Computed values

GGA-PBEsol gives CuFePb [P4/nmm, No. 129] a net magnetic moment μ of 0.76 μB/atom.
rev-vdW-DF2 predicts that Mo2S2Se4Ti [P3m1, No. 156] (-3% [1-100] uniaxial strain) has an electronic density of states near the Fermi level (within about 0.2 eV) of 0.253 states/eV per atom, a strain energy of 9.156 meV atom⁻¹ and a tension-positive uniaxial stress of -4.756 GPa.
GGA-PBEsol gives C13H11Br2N2Sb [Cm, No. 8] (at a pressure of 8 GPa) a lowest ω_opt(Γ) (< 0 if imaginary) of 76.36 cm⁻¹, a relative permittivity ε_r (electronic contribution, averaged over directions) of 5.245 and a n_avg (long-wavelength limit, mean over directions) of 2.290.
PBE0@PBE predicts that ordered GaSe0.5S0.5 [P-6m2, No. 187] has a computed bandgap energy of 2.72 eV.
LDA gives Nb2S7SeSn2 [P3m1, No. 156] an electronic density of states near the Fermi level (within about 0.4 eV) of 0.343 states/eV per atom.
LDA gives AlCo [P213, No. 198] (remark: doubtful: the average over energy may be far from the value at the Fermi level itself, and can even change the other way) an electronic density of states near the Fermi level (within about 0.2 eV) of 0.760 states/eV per atom.
rev-vdW-DF2 gives Co4NNi4 [I4/mmm, No. 139] (+3.6% [001] uniaxial strain) an electronic density of states near the Fermi level (within about 0.2 eV) of 1.450 states/eV per atom, a spin polarisation near the Fermi level of -60.65 % and a highest spin magnetic moment among all atomic sites of 1.211 Bohr magnetons.
GGA-PBEsol predicts that Al2InN4Y [P3m1, No. 156] (remark: without LO-TO splitting) has a top zone-centre optical mode of 771 cm⁻¹.
r²SCAN gives In3Mg2MnS8 [R-3m, No. 166] (at a pressure of 1 GPa) a ΔV/V of -1.322 %.
PET-OMAD-S (machine-learned potential) gives Cl6InK4Tl [C2/m, No. 12] (under biaxial strain of +0.5% in the (010) plane) a strain energy of 0.157 meV atom⁻¹ and a ⟨σ_∥⟩ (tension positive) of 0.160 GPa.
HSE12 gives C10H6S2 [P-1, No. 2] (at a pressure of 0.5 GPa) a computed bandgap energy of 3.59 eV.
EAM (force field) gives Fe7Pt9 [I4/mmm, No. 139] (remark: not the ground state; doubtful: it relaxed to a cell whose proportions differ from the given one's by over 8%) an atomic volume of 13.1 Å^3/atom.
GGA-PBEsol gives InSc2Te [P63/mmc, No. 194] (lattice fixed to that of Sc2InSe) a C33 of 153.3 GPa, a C44 of 77.91 GPa, a ν_VRH of 0.328, a polycrystalline P-wave velocity of 4.999 km s⁻¹, an aggregate shear-wave velocity V_S of 2.528 km s⁻¹ and a θ_D from the mean sound velocity of 301.9 K.
GGA-PBEsol gives ordered Pd2In0.5Ga2.5 [Cm, No. 8] (shear strain of +4.5% between the [010] and [100] directions) an electronic density of states near the Fermi level (within about 0.2 eV) of 0.286 states/eV per atom, a strain energy of 4.181 meV atom⁻¹ and a shear stress component of 1.866 GPa.
HSE06 predicts that V2GaS4 [I41/amd] (+2% uniaxial strain along [110], other dimensions held) (remark: doubtful: the run may have ended in a false, metastable or unconverged electronic or spin state) has a computed bandgap energy of 0.00 eV.
r²SCAN+rVV10 predicts that MoSe4Ta2Te2 [P3m1, No. 156] (under biaxial strain of +4.5% in the (0001) plane) has an electronic density of states near the Fermi level (within about 0.2 eV) of 0.698 states/eV per atom, a strain energy of 53.45 meV atom⁻¹ and a ⟨σ_∥⟩ (tension positive) of 7.253 GPa.
SevenNet-0 (machine-learned potential) predicts that Al2Ir3Sr [P6/mmm, No. 191] has a Voigt–Reuss–Hill shear modulus of 36.43 GPa, a Young's modulus E in the Hill approximation of 98.87 GPa, a C11 of 156.0 GPa, a C12 of 75.89 GPa, a C13 of 101.2 GPa and a C33 of 181.7 GPa.
GGA-PBEsol predicts that AlCoY [Pnma, No. 62] has an E_f of -0.45 eV/atom.
GGA-PBEsol gives Zn4Se2STe [I-42m] an atomic volume of 22.9 Å^3/atom.
GGA-PBEsol gives AlCoGe [P42/mmc, No. 131] an atomic volume of 14.4 Å^3/atom.
GGA-PBEsol predicts that AlAu2GaO4 [R-3m, No. 166] has a Voigt–Reuss–Hill shear modulus of 66.40 GPa, a Young's modulus E in the Hill approximation of 177.7 GPa, a C11 of 283.0 GPa, a C12 of 102.2 GPa and a C13 of 111.4 GPa.
r²SCAN predicts that InB5N3P3 [Cm] (on the lattice of GaB5N3P3) has a mean NN distance of 1.685 Å and a mean distance between the indium site and the 5 closest atoms of 2.367 Å.
HSE06 predicts that Pt3S8Sn [C2/m, No. 12] has a computed bandgap energy of 1.48 eV.
GGA-PBEsol gives MgPb3S3Se [R3m, No. 160] (under biaxial strain of +1.5% in the (0001) plane) a photon energy at which the absorption coefficient reaches 10 μm⁻¹ of 1.912 eV, a reflectance R at λ = 589 nm of 47.41 %, an index of refraction n for 589 nm light of 5.284, an extinction coefficient κ (λ = 589 nm) of 0.840, an index of refraction n for 193 nm light of 1.280 and an extinction coefficient κ (λ = 193 nm) of 1.636.